Computed values

TiPdGe (P-62m)
functional: DFT (r2SCAN)
remark: doubtful
density of states within about 0.2 eV of the Fermi level: 0.433 states/eV per atom

Ag2MgPb (P63/mmc)
functional: DFT (r2SCAN)
density of states within about 0.2 eV of the Fermi level: 0.218 states/eV per atom

tetragonal SnCuO$_{2}$ (P4mm, No. 99), -3.6% biaxial strain in the (001) plane
functional: rev-vdW-DF2
density of states within about 0.2 eV of the Fermi level: 0.243 states/eV per atom
mean Fermi velocity: 5.104 10⁵ m/s
energy relative to the unstrained cell: 28.88 meV/atom
mean in-plane stress, positive in tension: -8.478 GPa

CoPd (R-3m), on the lattice of CoCu
functional: optB88-vdW
density of states within about 0.2 eV of the Fermi level: 0.904 states/eV per atom
mean Fermi velocity: 4.183 10⁵ m/s
spin polarisation near the Fermi level: -65.52 %
largest spin moment on one atom: 1.729 μB
measured: unstrained CoPd (phase not stated): ordered moment 2 μB (for Co, neutron diffraction)

Hg2SnSe2Te (P3m1), at 1.5 GPa
functional: DFT (r2SCAN)
density of states within about 0.2 eV of the Fermi level: 0.237 states/eV per atom

trigonal Pt$_{2}$Al$_{3}$ (P-3m1, No. 164)
functional: DFT-PBE
density of states within about 0.2 eV of the Fermi level: 0.176 states/eV per atom

hexagonal VSiC$_{2}$ (P6$_{3}$mc, No. 186), on the lattice of WSiC2
functional: DFT-PBEsol
density of states within about 0.2 eV of the Fermi level: 0.546 states/eV per atom

rhombohedral In$_{4}$NAs$_{3}$ (R3m, No. 160), +2.4% biaxial strain in the (10-10) plane
functional: DFT (LDA)
density of states within about 0.2 eV of the Fermi level: 0.119 states/eV per atom
energy relative to the unstrained cell: 9.425 meV/atom
mean in-plane stress, positive in tension: 2.591 GPa

orthorhombic Zn$_{2}$Cu$_{3}$Ca (Cmmm, No. 65), -1% biaxial strain in the (010) plane
functional: DFT-PBE
density of states within about 0.2 eV of the Fermi level: 0.443 states/eV per atom
energy relative to the unstrained cell: 1.919 meV/atom

B2 CoFe (Pm-3m), -2% uniaxial strain along [110]
functional: DFT-PBEsol
density of states within about 0.2 eV of the Fermi level: 0.738 states/eV per atom
mean Fermi velocity: 3.387 10⁵ m/s
spin polarisation near the Fermi level: -62.19 %
largest spin moment on one atom: 2.695 μB
energy relative to the unstrained cell: 3.995 meV/atom
uniaxial stress, positive in tension: -5.136 GPa
measured: unstrained CoFe (Pm-3m): ordered moment 2.9 μB (for Fe)

tetragonal PbRuSr$_{2}$O$_{6}$ (I4/m, No. 87), on the lattice of Sr2RuSnO6
functional: DFT (LDA)
density of states within about 0.2 eV of the Fermi level: 0.395 states/eV per atom
spin polarisation near the Fermi level: -89.49 %
largest spin moment on one atom: 1.378 μB

orthorhombic TiAl$_{2}$ (Immm, No. 71), on the lattice of Al2Cu
functional: DFT (LDA)
density of states within about 0.2 eV of the Fermi level: 1.237 states/eV per atom
mean Fermi velocity: 2.643 10⁵ m/s

NbRu (P4/mmm), -0.5% uniaxial strain along [110]
functional: DFT-PBEsol
density of states within about 0.2 eV of the Fermi level: 1.151 states/eV per atom
mean Fermi velocity: 4.695 10⁵ m/s
energy relative to the unstrained cell: 0.263 meV/atom
uniaxial stress, positive in tension: -0.839 GPa

cubic Sn$_{3}$Ag (Pm-3m, No. 221)
functional: DFT-PBE
remark: doubtful: the k-mesh, or the interpolation on it, may be too coarse
density of states within about 0.2 eV of the Fermi level: 0.386 states/eV per atom
mean Fermi velocity: 8.254 10⁵ m/s

rhombohedral MoWN (R3m, No. 160)
functional: PW91
density of states within about 0.2 eV of the Fermi level: 0.566 states/eV per atom
mean Fermi velocity: 3.867 10⁵ m/s

PdRuCo8 (P2/m)
functional: DFT (r2SCAN)
density of states within about 0.2 eV of the Fermi level: 0.794 states/eV per atom
spin polarisation near the Fermi level: -54.07 %
largest spin moment on one atom: 2.034 μB